First-principles data

Compound  Space group  System  Functional  Remark  Result
SrYZn$_2$Si$_2$  #164  -  MACE-MPA-0 (machine-learned potential)  -  compression modulus 64 GPa
In2AlSb3  P3m1  -  r2SCAN  -  calculated E$_g$ 0.55 eV
Ni$_7$Al  #139  -  PET-OMat-S (machine-learned potential)  without LO-TO splitting  highest-frequency Γ mode without LO–TO splitting 331 1/cm
CdZn$_3$Hg$_2$S$_5$Se  #8  ε$_{biax}$ = +3.6% in the (001) plane, all other strains zero  r2SCAN  -  lowest zone-centre optic mode frequency (negative when imaginary) 18.20 1/cm
TiVTa$_6$  #123  -  HSE06  -  calculated E$_g$ 0.00 eV
BaAuIn3  I4mm  -  r2SCAN  -  phonon resistivity ρ$_{ph}$ perpendicular to c at T = 300 K 15.78 μΩ-cm; c-axis resistivity due to electron-phonon scattering at 300 K 22.83 μΩ-cm; λ 0.418; electronic mean free path ℓ at 300 K 9.566 nm
IrCo$_2$Ga$_3$  #123  -  PBEsol  -  volume per atom 12.3 A^3/atom
Sr$_2$Au$_4$ZnGaIn$_2$  #21  -  r2SCAN  without LO-TO splitting  highest-frequency Γ mode without LO–TO splitting 166 1/cm